First-principles data

Q: What does r2SCAN ΔSCF give for a random atom in amorphous In-Zn-O with In:Zn = 1:3 (defects: none) (remark: not checked against measurements; a learned potential made the glass)?
A: The mean In 3d core-level binding-energy shift over 14 sites (relative to the In mean in the defect-free film) is 0.02 eV, the minimum ΔEB(In 3d) over 14 sites, referenced to the mean for In in the defect-free film is -0.28 eV, the In 3d core-level binding energy shift relative to the In average in the defect-free film (maximum over 14 sites) is 0.42 eV, the In 3d ΔBE spread (1σ over 14 sites) is 0.19 eV, the In 3d ⟨ΔEb⟩ over the 5 sites with bonds to 5 O (zero at the mean In binding energy of the film without defects) is -0.03 eV and the In 3d ⟨ΔEb⟩ over the 9 sites with bonds to 6 O (zero at the mean In binding energy of the film without defects) is 0.05 eV.

Task: estimate the PBEsol ΔSCF on HSE06 geometries result for an In atom (bonded to 4 O at 2.03 to 2.12 Å; 3.4 Å from the defect's centre; 5.6 Å into the amorphous InGaZnO4 from the other interface) at an O vacancy (charge +2; 6.3 Å into the amorphous InGaZnO4 from the interface) in a stack of amorphous HfO2 on amorphous InGaZnO4 (remark: atoms' shifts narrowly missed their lab check; one small model of the interface; includes a wider rearrangement of the stack; atoms move off their sites).
Answer: In 3d core-level shift with respect to the mean binding energy in the interior of a-InGaZnO4 without the defect 0.85 eV, initial-state contribution to the In 3d core-level shift relative to the mean line position inside defect-free amorphous InGaZnO4 0.96 eV and core-hole screening part of the indium 3d XPS peak shift from the mean position inside the defect-free amorphous InGaZnO4 layer -0.11 eV

Q: What does LAK ΔSCF on r2SCAN geometries give for an In atom (with a share of the trapped electrons; neighbours O at 2.20, 2.27, 2.28, 2.29 and 2.41 Å; nearest metal Ga at 2.86 Å; 1.78 Å from the defect) at an O vacancy with one H 2.3 Å away (charge -1; as H on metal; the missing O was bonded to 2 In and 1 Ga; the metals nearest to the vacant site are Ga at 1.4 Å, In at 1.8 Å, In at 2.2 Å, Ga at 3.3 Å and Zn at 3.5 Å) in amorphous InGaZnO4 (cooled at 3 K/ps) (remark: not checked against measurements; a learned potential made the glass; metals trap two of the electrons, and in HSE06 such forms are almost never as stable as charge +1; without the cell's charged background, about 0.2 eV higher per unit of positive charge)?
A: The In 3d core-level binding energy shift relative to the In average in the defect-free film is 0.07 eV.

Q: What does HSE06 ΔSCF give for an In atom (bonded to 4 O at 2.06 to 2.22 Å and 1 N at 2.16 Å; bonded to the added N; 6.4 Å into the amorphous In3GaZn2O8 from the interface) at an O vacancy with added N (charge -1; 6.8 Å into the amorphous In3GaZn2O8 from the interface) in a stack of amorphous Al2O3 on amorphous In3GaZn2O8 (remark: atoms' shifts narrowly missed their lab check; one small model of the interface; includes a wider rearrangement of the stack)?
A: The In 3d core-level shift with respect to the mean binding energy in the interior of a-In3GaZn2O8 without the defect is -0.65 eV.

Task: estimate the LAK ΔSCF on r2SCAN geometries result for a metal with a share of the trapped electrons at an O vacancy holding one H (charge -1; with two electrons trapped on metals) in amorphous phase of In-Ga-Zn-O with 2:1:1 cation stoichiometry (remark: not checked against measurements; a learned potential made the glass; without the cell's charged background, about 0.2 eV higher per unit of positive charge; most sites may ionize in a larger cell; some sites aren't minima in HSE06; some sites include a lasting rearrangement of the glass; most sites are probably less stable than at charge +1).
Answer: In 3d BE shift vs. the defect-free film's In mean (lowest of 33 In sites) -0.83 eV, maximum ΔEB(In 3d) over 33 In-occupied sites, referenced to the mean for In in the defect-free film 0.03 eV, In 3d ⟨ΔEb⟩ over the 8 sites with bonds to 3 O (zero at the mean In binding energy of the film without defects) -0.51 eV, In 3d ⟨ΔEb⟩ over the 14 sites with bonds to 4 O (zero at the mean In binding energy of the film without defects) -0.47 eV, mean core-level binding-energy shift ΔEB of In 3d (3 sites bonded to 4 O and 1 H, zero at the In average of the defect-free film) -0.34 eV and In 3d ⟨ΔEb⟩ over the 5 sites with bonds to 5 O (zero at the mean In binding energy of the film without defects) -0.63 eV

Q: What does HSE06 ΔSCF give for an In atom (bonded to 5 O at 2.06 to 2.22 Å; 3.3 Å from the defect's centre; 1.3 Å into the amorphous InGaZnO4 from the interface) at an O vacancy with added S (charge +2; 0.7 Å into the amorphous InGaZnO4 from the interface) in a stack of a-Al2O3-coated a-InGaZnO4 (remark: atoms' shifts narrowly missed their lab check; one small model of the interface; includes a wider rearrangement of the stack; atoms move off their sites)?
A: The change in the same atom's In 3d binding energy on introducing the defect is 0.14 eV.

Task: estimate the HSE06 ΔSCF on r2SCAN geometries result for a metal with a share of the trapped electrons at an O vacancy (charge 0) in amorphous In-Ga-O with In:Ga = 1:2 (remark: not checked against measurements; a learned potential made the glass; some sites may ionize in a larger cell; some sites include a lasting rearrangement of the glass).
Answer: In 3d ⟨ΔEb⟩ over the 5 sites with bonds to 5 O (zero at the mean In binding energy of the film without defects) -0.38 eV

Q: What does HSE06 ΔSCF on r2SCAN geometries give for an In atom (with a share of the trapped electrons; neighbours O at 2.16, 2.24, 2.26, 2.48 and 2.49 Å; nearest metal Ga at 2.72 Å; 2.92 Å from the defect) at interstitial H (charge -1; as a hydroxyl; nearest metals Ga at 2.3 Å, Ga at 2.4 Å, In at 2.5 Å, Ga at 2.6 Å and In at 2.9 Å) in amorphous In-Ga-Zn oxide (In:Ga:Zn = 1:2:1) (remark: not checked against measurements; a learned potential made the glass; metals trap two of the electrons, and in HSE06 such forms are almost never as stable as charge +1; includes a lasting rearrangement of the glass; without the cell's charged background, about 0.2 eV higher per unit of positive charge)?
A: The In 3d core-level binding energy shift relative to the In average in the defect-free film is -0.07 eV.

Task: estimate the HSE06 ΔSCF on r2SCAN geometries result for an In atom (with a share of the trapped electrons; neighbours O at 2.10, 2.15, 2.18 and 2.58 Å; nearest metal Zn at 2.65 Å; 4.13 Å from the defect) at interstitial H (charge -1; as a hydroxyl; nearest metals Zn at 2.5 Å, Zn at 2.6 Å, Ga at 2.6 Å, Zn at 2.7 Å and Zn at 3.0 Å) in amorphous phase of In-Ga-Zn-O with 5:1:6 cation stoichiometry (remark: not checked against measurements; a learned potential made the glass; it may ionize in a larger cell; metals trap two of the electrons, and in HSE06 such forms are almost never as stable as charge +1; includes a lasting rearrangement of the glass; without the cell's charged background, about 0.2 eV higher per unit of positive charge).
Answer: In 3d core-level binding energy shift relative to the In average in the defect-free film -0.24 eV

Task: estimate the r2SCAN ΔSCF result for an In atom (neighbours O at 2.09, 2.18, 2.21, 2.34 and 2.43 Å; H at 1.74 Å; nearest metal Ga at 3.11 Å; 1.74 Å from the defect) at interstitial H (charge -1; as H on metal; nearest metals In at 1.7 Å, In at 2.1 Å, In at 2.9 Å, Ga at 3.0 Å and In at 3.6 Å) in amorphous In-Ga-O with In:Ga = 3:1 (remark: not checked against measurements; a learned potential made the glass; usually not the lowest form at this charge; includes a lasting rearrangement of the glass; without the cell's charged background, about 0.2 eV higher per unit of positive charge).
Answer: In 3d core-level binding energy shift relative to the In average in the defect-free film -0.10 eV

Q: What does HSE06 ΔSCF on r2SCAN geometries give for Cl on Se's site next to In on Zn's site in zinc-blende ZnSe (F-43m) (charge 0, atom: In with 3 Se at 2.72 to 3.08 Å, 1 Zn at 2.74 Å and 1 Cl at 2.94 Å, part of the defect) (remark: such values missed their lab check, which had only other elements)?
A: The In 3d XPS chemical shift vs. In on the Zn site (q = +1) is -1.26 eV.

Q: What does r2SCAN ΔSCF give for an In atom (neighbours O at 2.03, 2.18, 2.22, 2.24, 2.24 and 2.32 Å; nearest metal In at 3.19 Å; 2.56 Å from the defect) at interstitial H (charge +1; as a hydroxyl; nearest metals Zn at 2.5 Å, In at 2.6 Å, In at 2.7 Å, In at 2.9 Å and In at 3.1 Å) in amorphous In-Zn oxide (In:Zn = 5:1) (remark: not checked against measurements; a learned potential made the glass; without the cell's charged background, about 0.2 eV higher per unit of positive charge)?
A: The In 3d core-level binding energy shift relative to the In average in the defect-free film is -0.18 eV.

Task: estimate the HSE06 ΔSCF on r2SCAN geometries result for an In atom (with a share of the trapped electrons; neighbours O at 2.08, 2.10, 2.12 and 2.19 Å; nearest metal In at 3.00 Å; 1.97 Å from the defect) at an O vacancy (charge 0; the missing O was bonded to 3 In and 1 Ga; nearest metals In at 1.6 Å, In at 2.0 Å, Ga at 2.4 Å, In at 2.4 Å and In at 3.7 Å) in amorphous In-Ga-O with In:Ga = 1:1 (remark: not checked against measurements; a learned potential made the glass).
Answer: In 3d core-level binding energy shift relative to the In average in the defect-free film -0.09 eV

Q: What does HSE06 ΔSCF on r2SCAN geometries give for an In atom (with a share of the trapped electrons; neighbours O at 2.05, 2.13 and 2.23 Å; nearest metal In at 3.00 Å; 4.37 Å from the defect) at interstitial H (charge -1; as a hydroxyl; nearest metals In at 2.3 Å, In at 2.6 Å, In at 2.7 Å, In at 2.9 Å and In at 3.0 Å) in amorphous In2O3 (remark: not checked against measurements; a learned potential made the glass; metals trap two of the electrons, and in HSE06 such forms are almost never as stable as charge +1; includes a lasting rearrangement of the glass; without the cell's charged background, about 0.2 eV higher per unit of positive charge)?
A: The In 3d core-level binding energy shift relative to the In average in the defect-free film is 0.16 eV.

Q: What does LAK ΔSCF on r2SCAN geometries give for an In atom (with a share of the trapped electrons; neighbours O at 2.15, 2.17, 2.19 and 2.44 Å; H at 1.89 Å; nearest metal Ga at 2.66 Å; 1.74 Å from the defect) at an O vacancy holding one H (charge -1; as H on metal; the missing O was bonded to 1 In and 2 Ga; nearest metals Ga at 1.6 Å, In at 1.7 Å, Ga at 2.2 Å, Ga at 3.3 Å and In at 3.4 Å) in amorphous In-Ga-O with In:Ga = 1:5 (remark: not checked against measurements; a learned potential made the glass; metals trap two of the electrons, and in HSE06 such forms are almost never as stable as charge +1; includes a lasting rearrangement of the glass; without the cell's charged background, about 0.2 eV higher per unit of positive charge)?
A: The In 3d core-level binding energy shift relative to the In average in the defect-free film is -0.59 eV.

Task: estimate the r2SCAN ΔSCF result for an In atom (with a share of the trapped electrons; neighbours O at 2.10, 2.14 and 2.15 Å; nearest metal Zn at 2.63 Å; 2.47 Å from the defect) at interstitial H (charge -1; as a hydroxyl; nearest metals Zn at 2.4 Å, In at 2.5 Å, Zn at 2.7 Å, In at 2.8 Å and In at 3.0 Å) in amorphous In-Ga-Zn oxide (In:Ga:Zn = 4:1:1) (remark: not checked against measurements; a learned potential made the glass; it may ionize in a larger cell; metals trap two of the electrons, and in HSE06 such forms are almost never as stable as charge +1; without the cell's charged background, about 0.2 eV higher per unit of positive charge).
Answer: In 3d core-level binding energy shift relative to the In average in the defect-free film -0.62 eV

Task: estimate the LAK ΔSCF on r2SCAN geometries result for an In atom (with a share of the trapped electrons; neighbours O at 2.10, 2.15, 2.21 and 2.58 Å; H at 2.30 Å; nearest metal In at 2.87 Å; 1.75 Å from the defect) at an O vacancy holding one H (charge -1; as H on metal; the missing O was bonded to 3 In; nearest metals In at 1.8 Å, In at 2.1 Å, In at 2.7 Å, In at 3.5 Å and In at 3.6 Å) in amorphous In-Zn-O with In:Zn = 2:1 (remark: not checked against measurements; a learned potential made the glass; it may ionize in a larger cell; metals trap two of the electrons, and in HSE06 such forms are almost never as stable as charge +1; without the cell's charged background, about 0.2 eV higher per unit of positive charge).
Answer: In 3d core-level binding energy shift relative to the In average in the defect-free film -0.62 eV

Q: What does HSE06 ΔSCF on r2SCAN geometries give for an In atom (with a share of the trapped electrons; neighbours O at 2.12, 2.21 and 2.28 Å; nearest metal In at 3.28 Å; 3.05 Å from the defect) at an O vacancy holding one H (charge -1; as H on metal; the missing O was bonded to 2 In and 1 Ga; nearest metals Ga at 1.9 Å, In at 2.2 Å, In at 2.3 Å, In at 3.0 Å and In at 3.6 Å) in amorphous In-Ga-O with In:Ga = 2:1 (remark: not checked against measurements; a learned potential made the glass; it may ionize in a larger cell; metals trap two of the electrons, and in HSE06 such forms are almost never as stable as charge +1; includes a lasting rearrangement of the glass; without the cell's charged background, about 0.2 eV higher per unit of positive charge)?
A: The In 3d core-level binding energy shift relative to the In average in the defect-free film is -0.64 eV.

Q: What does HSE06 ΔSCF give for an In atom (bonded to 4 O at 2.04 to 2.20 Å and 2 F at 2.30 to 2.37 Å; bonded to the added F; 4.4 Å into the amorphous In2O3 from the interface) at an O vacancy with added 2 F (charge 0; 5.5 Å into the amorphous In2O3 from the interface) in a stack of amorphous HfO2 on amorphous In2O3 (remark: atoms' shifts narrowly missed their lab check; one small model of the interface; includes a wider rearrangement of the stack)?
A: The change in the same atom's In 3d binding energy on introducing the defect is 0.29 eV.

Q: What does LAK ΔSCF on r2SCAN geometries give for an In atom (with a share of the trapped electrons; neighbours O at 2.14, 2.17, 2.22 and 2.37 Å; nearest metal Zn at 2.55 Å; 3.0 Å from the defect) at an O vacancy holding one H (charge -1; as H on metal; the missing O was bonded to 4 Zn; nearest metals Zn at 1.9 Å, Zn at 1.9 Å, Zn at 2.0 Å, Zn at 2.5 Å and In at 3.0 Å) in amorphous In-Zn-O with In:Zn = 1:5 (remark: not checked against measurements; a learned potential made the glass; it may ionize in a larger cell; metals trap two of the electrons, and in HSE06 such forms are almost never as stable as charge +1; without the cell's charged background, about 0.2 eV higher per unit of positive charge)?
A: The In 3d core-level binding energy shift relative to the In average in the defect-free film is -0.60 eV.

Task: estimate the HSE06 ΔSCF on r2SCAN geometries result for an In atom (neighbours O at 2.05, 2.07, 2.12, 2.33 and 2.44 Å; nearest metal Zn at 3.07 Å) in amorphous phase of In-Ga-Zn-O with 1:4:1 cation stoichiometry (defect-free, melt-quenched sample 7) (remark: not checked against measurements; a learned potential made the glass).
Answer: In 3d core-level binding energy shift relative to the In average in the defect-free film 0.67 eV

Q: What does r2SCAN ΔSCF give for an In atom (neighbours O at 1.99, 2.06, 2.18, 2.29 and 2.61 Å; nearest metal In at 3.16 Å; 2.46 Å from the defect) at an O vacancy (charge +2; the missing O was bonded to 3 In; nearest metals In at 2.2 Å, In at 2.5 Å, In at 3.1 Å, Ga at 3.5 Å and In at 3.5 Å) in amorphous phase of In-Ga-Zn-O with 3:1:1 cation stoichiometry (remark: not checked against measurements; a learned potential made the glass; without the cell's charged background, about 0.2 eV higher per unit of positive charge)?
A: The In 3d core-level binding energy shift relative to the In average in the defect-free film is 0.80 eV.

Q: What does r2SCAN ΔSCF give for an In atom (neighbours O at 2.11, 2.15, 2.21 and 2.32 Å; H at 1.80 Å; nearest metal Zn at 3.01 Å; 1.8 Å from the defect) at an O vacancy holding two H (charge 0; as two H on metals; the missing O was bonded to 1 In and 3 Zn; nearest metals Zn at 1.9 Å, Zn at 2.0 Å, In at 2.1 Å, Zn at 2.7 Å and Zn at 2.9 Å) in amorphous In-Zn-O with In:Zn = 1:2 (remark: not checked against measurements; a learned potential made the glass)?
A: The In 3d core-level binding energy shift relative to the In average in the defect-free film is 0.20 eV.

Task: estimate the HSE06 ΔSCF on r2SCAN geometries result for an In atom (neighbours O at 2.00, 2.03, 2.11 and 2.14 Å; nearest metal In at 3.24 Å; 3.63 Å from the defect) at interstitial H (charge +1; as a hydroxyl; nearest metals Ga at 2.4 Å, Zn at 2.5 Å, Ga at 2.8 Å, Zn at 2.9 Å and Ga at 3.1 Å) in amorphous phase of In-Ga-Zn-O with 3:2:1 cation stoichiometry (remark: not checked against measurements; a learned potential made the glass; without the cell's charged background, about 0.2 eV higher per unit of positive charge).
Answer: In 3d core-level binding energy shift relative to the In average in the defect-free film 0.23 eV